compound	space group	method	remark	result
orthorhombic CrFeCoGe	Imm2, orthorhombic	r²SCAN	metallic, and in good metals electrons carry most of the heat	bulk over shear modulus 1.77; longitudinal sound speed 5.91 km/s; transverse sound speed 3.35 km/s; mean sound speed 3.73 km/s; Debye temperature 488 K; minimum lattice thermal conductivity 1.4 W/(m K)
tetragonal La2Pd3AuGe4	P-4m2, tetragonal	r²SCAN	-	electrons per atom (filled shells, Au 5d) 9.5; band centre from the Fermi level (filled shells, Au 5d) -5.13 eV; electrons per atom (filled shells, Ge 4s) 1.4; band centre from the Fermi level (filled shells, Ge 4s) -8.76 eV; electrons per atom (filled shells, Ge 4p) 2.8; band centre from the Fermi level (filled shells, Ge 4p) -3.12 eV
Sc10Sn3Sb3	P-62m	r²SCAN	-	states at the Fermi level 0.73 per eV per atom
Po	R-3m	r2SCAN+rVV10	-	unscreened plasma energy of free electrons 10.91 eV; least unscreened plasma energy over polarisations 10.85 eV; lowest plasmon 5.39 eV; plasmonic quality −ε1/ε2 at 633 nm 17; sunlight absorbed by an opaque piece 2 %; daylight through a 10 nm film 33 %